Computed values

GaIn₅Se₆ (space group P3m1, trigonal), aluminum atom occupying an indium lattice site (site 2 of 5), on 1 of 20 sublattice sites; HSE06+D3(BJ); theoretical max. energy gap near EF 1.154 eV; theoretical occupied-unoccupied gap 1.154 eV
SrSnO3 (space group Imma); DFT-HSE06; theoretical max. energy gap near EF 3.471 eV; theoretical occupied-unoccupied gap 3.471 eV; vs lab value: SrSnO3 (Pnma): band gap = 4.16 eV
ordered Cd₀.₈₇₅Hg₀.₁₂₅S₀.₅Se₀.₅ (space group P1, triclinic), neutral selenium-site vacancy (site 2 of 4), supercell size: 32 atoms; evGW0@r²SCAN; theoretical max. energy gap near EF 1.943 eV; theoretical occupied-unoccupied gap 1.943 eV
Zr₂N₂O (space group I4/mmm, tetragonal), neutral zirconium self-interstitial, supercell size: 25 atoms; DFT-HSE06 (remark: doubtful: the moment doesn't fit the electron count, so bands are partly filled on this k-mesh); theoretical max. energy gap near EF 1.695 eV; theoretical occupied-unoccupied gap 0.000 eV; total spin magnetic moment of the cell 1.5 μB; largest local spin magnetic moment μ_spin 0.470 μB
AlScMgO₄ (space group Imma, orthorhombic), neutral fluorine in an interstitial position, supercell size: 28 atoms; DFT-HSE06; theoretical max. energy gap near EF 3.339 eV; theoretical occupied-unoccupied gap 3.339 eV; total spin magnetic moment of the cell 1 μB; largest local spin magnetic moment μ_spin 0.460 μB
ordered Cd₀.₇₅Zn₀.₂₅Se₀.₅Te₀.₅ (space group Pm, monoclinic), aluminum atom occupying a cadmium lattice site (site 2 of 3), on 1 of 12 sublattice sites; DFT-HSE06; theoretical max. energy gap near EF 1.183 eV; theoretical occupied-unoccupied gap 0.000 eV
Hf₃Al₂Sr₃O₁₂ (space group R3, rhombohedral), neutral aluminum-site vacancy (site 2 of 2), supercell size: 40 atoms; DFT-r2SCAN; theoretical max. energy gap near EF 4.149 eV; theoretical occupied-unoccupied gap 0.000 eV
CaBi2SnO6 (space group R3), Sb substituting for Sn, 1 in 4; DFT-HSE06; theoretical max. energy gap near EF 4.072 eV; theoretical occupied-unoccupied gap 0.000 eV